PBEsol predicts that Hf₂VNbN₄ (P3m1, No. 156) (on the lattice of Hf2TaNbN4) has an electrical resistivity at 300 K of 65 micro-ohm cm.

HSE12s predicts that A15 V3Ga (Pm-3n) (remark: without LO-TO splitting) has a top zone-centre optical mode of 274 cm⁻¹.

MACE-MPA-0 (machine-learned potential) predicts that ScInS2 (P63/mmc) has a compression modulus of 37 GPa.

PBE0-1/3 gives ordered Ga₀.₂₅Al₀.₇₅Sb₀.₇₅As₀.₂₅ (Pmm2, No. 25) a V/N of 27 Å³ per atom.

PBEsol gives Ba2SmZrO6 (C2/m) a V/N of 15 Å³ per atom.

TM predicts that Be₃CdSe₂Te₂ (C2, No. 5) has a V/N of 22 Å³ per atom.

r2SCAN predicts that BeCdGe2As4 (I-4) (remark: without LO-TO splitting) has a top zone-centre optical mode of 470 cm⁻¹.

r2SCAN gives LaPdAs (F-43m) a V/N of 24 Å³ per atom.

SCAN predicts that MoPt4 (I4/m) (-1% biaxial strain in the (001) plane) has a DOS within ~0.2 eV of EF of 0.922 states/eV per atom.

TM predicts that TaPt₂SSe₅ (P3m1, No. 156) has a DOS within ~0.2 eV of EF of 0.257 states/eV per atom.

HSE06 gives Sn₆SiC (P3m1, No. 156) (+1.5% biaxial strain in the (0001) plane, other dimensions held) a computed Eg of 0.0 eV.

PBEsol predicts that Cu2InGaSe4 (I-4) has a computed lowest direct band-gap energy E_dir of 1.512 eV.

PBEsol+DMFT gives D022 VPt₃ a maximum dynamically screened moment of a d shell in the paramagnetic state of 0.659 μ_B, a maximum instantaneous local moment of a d shell of 1.976 μ_B and a mass enhancement factor of 1.412.

r2SCAN gives ordered Mg₀.₂₅Cd₀.₇₅S₀.₇₅Se₀.₂₅ (P3m1, No. 156) (+1.2% biaxial strain in the (0001) plane) a length of lattice vector a of 4.221 Å, a cell parameter along the c axis of 13.43 Å, a volumetric mass density of 4.302 g/cm³, a mean distance to the closest neighbouring atom of 2.551 Å, a distance from sulfur to the closest atom in its first coordination shell of 2.518 Å and a maximum first-shell S–neighbour separation r_max of 2.561 Å.

MS-PBEl gives K2TlAsI6 (R3) a V/N of 47 Å³ per atom.

vdW-DF3-opt1 predicts that Sc₂AgGa₃ (Pmm2, No. 25) has a DOS within ~0.2 eV of EF of 0.571 states/eV per atom.